Simulation summary

transition-state theory on optB88-vdW//r2SCAN+rVV10 gives tetrakis(dimethylamido)hafnium adsorbed on a full inhibitor layer of octylphosphonic acid (bound by OctPO3H2 → PC8H18O3* + ½ H2; 5.4 per nm²) on bare copper(111) (1.48 nm² supercell) (remark: not checked against measurements; with estimated vibrations) a log10 of the rate constant of molecular desorption in s⁻¹ (150 °C) of 11.5 and a log10 of the rate constant of molecular desorption in s⁻¹ (250 °C) of 12.9.
transition-state theory on rev-vdW-DF2//r2SCAN+rVV10 gives tricarbonyl(trimethylenemethane)ruthenium adsorbed on a full inhibitor layer of butanethiol (bound by BuSH + NH2* → C4H9S* + NH3; 3.4 per nm²), less one molecule per cell, on Si(100)-(2×1), with one NH2 and one H on each dimer, and every NH2 on the same side of the row (1.18 nm² cell) (remark: not checked against measurements; with estimated vibrations) a log10 of the rate constant of molecular desorption in s⁻¹ (150 °C) of 12.4.
transition-state theory on optB88-vdW//r2SCAN+rVV10 gives tricarbonyl(trimethylenemethane)ruthenium adsorbed on a full inhibitor layer of phenol (bound by phenol → C6H5O* + ½ H2; 5.6 per nm²) on clean (100)-oriented TiN surface (1.78 nm² supercell) (remark: not checked against measurements; with estimated vibrations) a log10 of the rate constant of molecular desorption in s⁻¹ (150 °C) of 12.6.
transition-state theory on r2SCAN+rVV10 predicts that MoO2Cl2 adsorbed on a full inhibitor layer of phenol (bound by phenol + OH* → C6H5O* + H2O; 4.1 per nm²), less one molecule per cell, on amorphous SiO2 with 4.1 OH per nm² (1.45 nm² cell) (remark: not checked against measurements; one patch of a glass that a learned potential made; the slab has a lower form; with estimated vibrations) has a log10 of the rate constant of molecular desorption in s⁻¹ (250 °C) of 12.2.
transition-state theory on r2SCAN+rVV10 predicts that HfCl4 adsorbed on a full inhibitor layer of aniline (bound by aniline → C6H6N* + ½ H2; 3.5 per nm²) on W(110), with half a layer of O in threefold hollows (2×1) (1.70 nm² cell) (remark: not checked against measurements; with estimated vibrations) has a log10 of the rate constant of molecular desorption in s⁻¹ (150 °C) of 12.4.
transition-state theory on optB88-vdW//r2SCAN+rVV10 predicts that MoCl5 adsorbed on β-Si3N4(0001) terminated with 6.0 Cl/nm² and 6.0 NH/nm² (1.50 nm² supercell) (remark: not checked against measurements) has a log10 of the rate constant of molecular desorption in s⁻¹ (150 °C) of 12.0 and a log10 of the rate constant of molecular desorption in s⁻¹ (250 °C) of 12.9.
transition-state theory on optB88-vdW//r2SCAN+rVV10 predicts that HfCl4 adsorbed on a full inhibitor layer of aniline (bound by aniline → aniline*; 1.8 per nm²) on bare platinum(111) (1.67 nm² supercell) (remark: not checked against measurements; it binds more strongly between the inhibitors; rates may be too high at low temperature; with estimated vibrations) has a log10 of the rate constant of molecular desorption in s⁻¹ (150 °C) of 2.5, a log10 of the rate constant of molecular desorption in s⁻¹ (250 °C) of 5.3 and a log10 of the rate constant of molecular desorption in s⁻¹ (350 °C) of 7.2.
transition-state theory on HSE06-D3(BJ)//r2SCAN+rVV10 gives GaCl3 adsorbed on a full inhibitor layer of (dimethylamino)trimethylsilane (bound by SiMe3(NMe2) + H* → SiC3H9* + C2H7N; 2.7 per nm²), less one molecule per cell, on amorphous Al2O3 film surface with an areal OH density of 7.2/nm² (1.11 nm² supercell) (remark: not checked against measurements; one patch of a glass that a learned potential made; the slab has a lower form; with estimated vibrations) a log10 of the rate constant of molecular desorption in s⁻¹ (150 °C) of -8.2, a log10 of the rate constant of molecular desorption in s⁻¹ (250 °C) of -3.2 and a log10 of the rate constant of molecular desorption in s⁻¹ (350 °C) of 0.2.
transition-state theory on optB88-vdW//r2SCAN+rVV10 gives tetrakis(dimethylamido)hafnium adsorbed on a full inhibitor layer of butanoic acid (bound by nPrCOOH + OH* → C4H7O2* + H2O; 5.0 per nm²) on amorphous HfO2 with 6.7 OH per nm² (1.19 nm² cell) (remark: not checked against measurements; one patch of a glass that a learned potential made; with estimated vibrations) a log10 of the rate constant of molecular desorption in s⁻¹ (150 °C) of 8.9, a log10 of the rate constant of molecular desorption in s⁻¹ (250 °C) of 10.9 and a log10 of the rate constant of molecular desorption in s⁻¹ (350 °C) of 12.2.
transition-state theory on optB88-vdW//r2SCAN+rVV10 predicts that tricarbonyl(2,3-dimethylbutadiene)ruthenium adsorbed on H-terminated 4H-SiC(0001) (one H per surface Si atom) (0.98 nm² supercell) (remark: not checked against measurements; on the hexagonally stacked one of this polytype's two terraces) has a log10 of the rate constant of molecular desorption in s⁻¹ (150 °C) of 11.6 and a log10 of the rate constant of molecular desorption in s⁻¹ (250 °C) of 12.8.
transition-state theory on rev-vdW-DF2//r2SCAN+rVV10 gives H2 adsorbed on a full inhibitor layer of HCOOH (bound by HCOOH → CHO2* + ½ H2; 7.2 per nm²) on bare molybdenum(110) (1.54 nm² supercell) (remark: r2SCAN+rVV10 missed its lab check on layers' densities and losses) a log10 of the rate constant of molecular desorption in s⁻¹ (250 °C) of 13.0, a log10 of the rate constant of molecular desorption in s⁻¹ (350 °C) of 13.0 and a log10 of the rate constant of molecular desorption in s⁻¹ (450 °C) of 13.0.
transition-state theory on optB88-vdW//r2SCAN+rVV10 gives tetrakis(dimethylamido)hafnium adsorbed on a full inhibitor layer of butylphosphonic acid (bound by BuPO3H2 → PC4H10O3* + ½ H2; 5.4 per nm²), less one molecule per cell, on bare cobalt(0001) (1.47 nm² supercell) (remark: not checked against measurements; with estimated vibrations) a log10 of the rate constant of molecular desorption in s⁻¹ (150 °C) of 9.0, a log10 of the rate constant of molecular desorption in s⁻¹ (250 °C) of 10.9 and a log10 of the rate constant of molecular desorption in s⁻¹ (350 °C) of 12.2.
transition-state theory on optB88-vdW//r2SCAN+rVV10 gives tricarbonyl(trimethylenemethane)ruthenium adsorbed on a full inhibitor layer of 1-hexene (bound by BuCHCH2 → C6H11* + ½ H2; 4.4 per nm²) on bare ruthenium(0001) (1.57 nm² supercell) (remark: not checked against measurements; with estimated vibrations) a log10 of the rate constant of molecular desorption in s⁻¹ (150 °C) of 10.2, a log10 of the rate constant of molecular desorption in s⁻¹ (250 °C) of 11.6 and a log10 of the rate constant of molecular desorption in s⁻¹ (350 °C) of 12.6.